First-principles data

hexagonal yttrium oxide [P-3m1, trigonal]
functional: DFT (LDA)
directionally averaged hole effective mass (harmonic mean): 0.873 m_0

InGa4AlN6 [R3]
functional: DFT-PBEsol
directionally averaged hole effective mass (harmonic mean): 0.433 m_0

indium(III) chloride, freestanding sheet
functional: DFT-PBEsol
remark: doubtful
directionally averaged hole effective mass (harmonic mean): 1.446 m_0

ordered In0.25Ga0.75Se [Cm, monoclinic], +2.25% [100] uniaxial strain, lateral dimensions fixed
functional: PBE+D3(BJ)
directionally averaged hole effective mass (harmonic mean): 0.216 m_0
strain energy per atom: 1.058 meV/atom
stress along the uniaxial loading direction (positive for tension): 0.650 GPa